At the r2SCAN level, Sr2Ni4ZnGe3 (P-4m2) shows a hyperbolic bandwidth of 0.00 eV and an interband ε$_2$ averaged over 800–2500 nm of 33. According to r2SCAN, K$_2$CrF$_8$ (C2/m, #12) has a ΔE$_f$ of -2.5 eV per atom.